Calculated properties

According to r²SCAN with HSE06 band edges, nickel incorporated on the aluminum sublattice (NiAl) in CuAu-ordered GaAlAs2 [P-4m2] (ordered alloy) (remark: this method missed its lab check) has a highest stable charge of 0.00 e.

According to HSE06, Cl on P's site in GaAl3P4 [P-43m] (an ordered alloy) (remark: a further charge may be stable) has a highest stable charge of 2 e and a lowest stable charge of 0.00 e.

According to dielectric-dependent range-separated hybrid r²SCAN, tantalum adatom on a free-standing trigonal-prismatic (2H) WS2 monolayer (remark: a charge is only barely stable) has a highest stable charge of 2 e and a lowest stable charge of -1 e.

According to r²SCAN with HSE06 band edges, platinum incorporated on the hafnium sublattice (PtHf) in HfZrO4 (HZO) [P2_1] (ordered alloy) has a highest stable charge of 2 e and a lowest stable charge of -4 e.

At the r²SCAN+rVV10 with HSE06 band edges level, the nitrogen interstitial (N_i) in rhombohedral bismuth selenide (remark: a lower state may be missing; a charge may not be stable; a further charge may be stable; this method missed its lab check) shows a highest stable charge of 2 e.

At the DD-RSH-CAM level, the boron interstitial (B_i) in InAl3P4 [P-43m] (ordered alloy) (remark: a lower state may be missing; a further charge may be stable; this method missed its lab check) shows a highest stable charge of 3 e and a lowest stable charge of -1 e.

According to HSE06, interstitial Pd in MgAl2O4 spinel [Fd-3m] (remark: a further charge may be stable; a lower state may be missing; the guest may have taken a host atom's site; this method missed its lab check) has a highest stable charge of 4 e.

At the r²SCAN with HSE06 band edges level, rhodium incorporated on the magnesium sublattice (RhMg) in MgZnO2 [Pmc2_1] (ordered alloy) (remark: a further charge may be stable) shows a highest stable charge of 3 e and a lowest stable charge of 0.00 e.

At the r²SCAN with HSE06 band edges level, iron incorporated on the aluminum sublattice (FeAl) in YAG (YAG) (24d Wyckoff site with 4 oxygen neighbors, average site–O distance 1.77 Å) (remark: the carriers may be the host's own; a charge may not be stable; this method missed its lab check) shows a highest stable charge of 3 e.

According to r²SCAN with HSE06 band edges, germanium incorporated on the gallium sublattice (GeGa) in Ga3AlP4 [P-43m] (ordered alloy) (remark: this method missed its lab check) has a highest stable charge of 1 e and a lowest stable charge of 0.00 e.

According to DD-RSH-CAM, iron incorporated on the boron sublattice (FeB) in Al7BN8 [Cm] (ordered alloy) (remark: this method missed its lab check) has a highest stable charge of 1 e.

According to HSE06, zirconium incorporated on the magnesium sublattice (ZrMg) in MgZn3Se4 [P-43m] (ordered alloy) has a highest stable charge of 2 e and a lowest stable charge of 0.00 e.

According to r²SCAN+rVV10 with HSE06 band edges, the zinc interstitial (Zn_i) in Bi3SbTe6 [R-3m] (ordered alloy) (remark: a further charge may be stable; a lower state may be missing; this method missed its lab check) has a highest stable charge of 2 e and a lowest stable charge of 0.00 e.

At the DD-RSH-CAM level, sulfur incorporated on the arsenic sublattice (SAs) in InAl3As4 [P-43m] (ordered alloy) (remark: a further charge may be stable; this method missed its lab check) shows a highest stable charge of 1 e and a lowest stable charge of -1 e.

According to HSE06, the hydrogen interstitial (H_i) in BiSbTe3 [P2/m] (ordered alloy) (remark: a charge may not be stable; a lower state may be missing; this method missed its lab check) has a highest stable charge of 1 e and a lowest stable charge of -1 e.

At the DD-RSH-CAM level, gadolinium incorporated on the strontium sublattice (GdSr) in cubic perovskite strontium titanate (remark: a further charge may be stable; this method missed its lab check) shows a highest stable charge of 1 e and a lowest stable charge of 0.00 e.

According to DD-RSH-CAM, the manganese interstitial (Mn_i) in tetragonal perovskite lead titanate (remark: a lower state may be missing; a charge may not be stable; a further charge may be stable; this method missed its lab check) has a highest stable charge of 7 e.

According to r²SCAN with HSE06 band edges, the palladium interstitial (Pd_i) in cubic boron nitride (remark: a lower state may be missing) has a highest stable charge of 3 e and a lowest stable charge of -2 e.

According to DD-RSH-CAM, W on Si's site in ZrSiO4 [I41/amd] (remark: a further charge may be stable) has a highest stable charge of 2 e.

At the DD-RSH-CAM level, lithium incorporated on the magnesium sublattice (LiMg) in MgZn7Se8 [F-43m] (ordered alloy) (remark: a further charge may be stable; this method missed its lab check) shows a highest stable charge of 1 e and a lowest stable charge of -1 e.

According to r²SCAN+rVV10 with HSE06 band edges, hydrogen incorporated on the antimony sublattice (HSb) in Al2SbAs [P-4m2] (ordered alloy) (remark: a charge may not be stable) has a highest stable charge of 2 e and a lowest stable charge of 0.00 e.

According to HSE06, niobium incorporated on the gallium sublattice (NbGa) in GaAl7N8 [Cm] (ordered alloy) has a highest stable charge of 2 e and a lowest stable charge of -1 e.

According to HSE06, ruthenium incorporated on the zinc sublattice (RuZn) in Zn4SeS3 [P-43m] (ordered alloy) has a highest stable charge of 2 e and a lowest stable charge of -1 e.

At the DD-RSH-CAM level, selenium incorporated on the fluorine sublattice (SeF) in alpha-aluminum fluoride [R-3c] (remark: the carriers may be the host's own; a charge may not be stable; this method missed its lab check) shows a highest stable charge of 5 e.